Calculated properties

Q: What does SevenNet-l3i5 (machine-learned potential) give for t-zirconium oxide (biaxially strained by +3.6% in the (001) plane)?
A: The E(ε) − E(0) is 49.12 meV/atom and the direction-averaged in-plane stress σ<sub>ip</sub> (positive for tension) is 17.85 GPa.

Q: What does DFT (PBEsol) give for wurtzite gallium(III) arsenide (space group P6<sub>3</sub>mc) (+1.5% equibiaxial strain in (0001), other strain components zero)?
A: The E(ε) − E(0) is 5.409 meV/atom and the direction-averaged in-plane stress σ<sub>ip</sub> (positive for tension) is 2.472 GPa.

Task: estimate the PET-OMat-S (machine-learned potential) result for orthorhombic intermetallic MnFePdNi<sub>5</sub> (space group Amm2) (biaxially strained by +3% in the (001) plane).
Answer: volume per atom 12.1 Å^3/atom

Task: estimate the PET-OMat-S (machine-learned potential) result for tetragonal Mg<sub>2</sub>PCl (space group P-4m2).
Answer: formation energy -0.69 eV atom⁻¹